{"formula": "InN", "sg": "P63mc", "case": "I1 stacking fault on (0001), under 2% compressive biaxial strain in the plane", "xc": "HSE06 on r²SCAN geometries", "remark": "not checked against measurements", "fault energy per unit area [mJ/m²]": 38.9}